DFT results

formula  case  functional  remark  change in the ferromagnetic slab's spin moment on coating [μB per molecule]
pristine Ni(111)  ordered monolayer of the sulfonic acid C12H26O3S (R-SO3H → RSO3* + ½ H2, R = dodecyl), grafting density 3.85 molecules/nm², 1 per simulation cell  rev-vdW-DF2  not checked against measurements; uncertain by about 0.2 μB  0.2
pristine Co(0001)  ordered monolayer of the thiol C11H25NS (R-SH → RS* + ½ H2, R = 11-aminoundecyl), grafting density 4.76 molecules/nm², 1 per simulation cell  rev-vdW-DF2  not checked against measurements; uncertain by about 0.2 μB  -0.7